{"formula": "Hf-Au-Ag compound HfAuAg", "sg": "No. 123", "case": "(110) facet, slab thickness = 7.5 Å", "xc": "vdW-DF", "electron work function [eV]": 4.08}
{"formula": "Ga2TeS", "case": "Cd substituting for Ga (next to 1 Ga and 3 Te) in a sheet, 1 in 18", "xc": "MS-PBEl", "remark": "doubtful", "electron work function [eV]": 4.81}
{"formula": "TaZr2Se5Te", "sg": "No. 8", "case": "sheet, 2-layer slab", "xc": "rev-vdW-DF2", "remark": "doubtful", "electron work function [eV]": 5.07}
{"formula": "Ba3CuIn", "sg": "C2/m", "case": "(010) surface, 8.6 Å film", "xc": "vdW-DF-cx", "electron work function [eV]": 0.48}